First-principles data

When BeSe in P4/nmm (+0.5% uniaxial strain along [100]) is calculated with PET-OMAD-S+D3(BJ) (machine-learned potential), the lowest optical phonon frequency at Γ (imaginary shown as negative) is 135.2 cm-1.